glassy Se0.54As0.26Ge0.2
functional: r2SCAN+rVV10
remark: a learned potential made the glass; this method failed its lab check; its conductivities tend to be low
κAF at room temperature: 0.146 W/m-K
thermal diffusivity α at room temperature: 0.110 mm²/s

amorphous Al47Hf35Si18 oxide
functional: r2SCAN+rVV10
remark: a learned potential made the glass; this method failed its lab check; its conductivities tend to be low
κAF at room temperature: 0.849 W/m-K
thermal diffusivity α at room temperature: 0.361 mm²/s

glassy indium-gallium-zinc-oxygen (14.3 at.% In, 14.3 at.% Ga, 14.3 at.% Zn and 57.1 at.% O), gold interstitial defect
functional: HSE06
remark: this method failed its lab check; a learned potential made the glass
std. dev. of the +3/+2 charge transition level (above VBM, over sites): 0.38 eV
std. dev. of the +2/+1 charge transition level (above VBM, over sites): 0.17 eV
std. dev. of the +3/+1 charge transition level (above VBM, over sites): 0.18 eV

glassy Zr0.5Ta0.28Nb0.22Ox
functional: r2SCAN+rVV10
remark: a learned potential made the glass
harmonic specific heat at 100 K: 0.160 J g⁻¹ K⁻¹
harmonic specific heat at 150 K: 0.245 J g⁻¹ K⁻¹
harmonic specific heat at 200 K: 0.310 J g⁻¹ K⁻¹
harmonic specific heat at 250 K: 0.359 J g⁻¹ K⁻¹
harmonic specific heat at room temperature: 0.395 J g⁻¹ K⁻¹
harmonic specific heat at 400 K: 0.442 J g⁻¹ K⁻¹